Calculated properties

Sr2As (I4/mmm) / PET-OMat-S (machine-learned potential) / ΔEf -0.9 eV atom⁻¹
Ca2RuGa3 (P63/mmc) / r2SCAN / ΔEf -0.5 eV atom⁻¹
YPo (Fm-3m) / r2SCAN / ΔEf -1.1 eV atom⁻¹
TaNiGe (Pnma) / optB86b-vdW (remark: doubtful: it includes the strain energy of another functional's geometry) / ΔEf -0.4 eV atom⁻¹
AgHg3SbO6 (R-3c) / r²SCAN+D3(BJ) (remark: doubtful: it includes the strain energy of another functional's geometry) / ΔEf -0.8 eV atom⁻¹
In12Se3S (R-3m) / PBEsol / ΔEf -0.2 eV atom⁻¹
HgZn2S3 (R3m) / mBEEF (remark: doubtful: it includes the strain energy of another functional's geometry) / ΔEf -0.6 eV atom⁻¹
CaInClBr2 (Cmcm) / r²SCAN+SOC (remark: doubtful: it includes the strain energy of another functional's geometry) / ΔEf -1.9 eV atom⁻¹
Sn3Si3N8 (Cc) / MACE-MPA-0 (machine-learned potential) / ΔEf -0.4 eV atom⁻¹
ZnCd3Hg6S4Te6 (Pm) / r2SCAN / ΔEf -0.4 eV atom⁻¹
BaMgAuZn (R3m) / r2SCAN / ΔEf -0.5 eV atom⁻¹
SrCuZn2Ga (Imm2) / PET-MAD-S 1.6 (machine-learned potential) / ΔEf -0.3 eV atom⁻¹
Zr2SeTe3 (Pm), nanosheet, 1 layer thick / rev-vdW-DF2 / ΔEf -0.9 eV atom⁻¹
Pd3CuZn (Cmcm) / HSE06 (remark: doubtful: it includes the strain energy of another functional's geometry) / ΔEf -0.4 eV atom⁻¹
CdHg3STe3 (Amm2) / r2SCAN / ΔEf -0.3 eV atom⁻¹
TiVNi2Si4 (I4/mmm) / N12 (remark: doubtful: it includes the strain energy of another functional's geometry) / ΔEf -0.7 eV atom⁻¹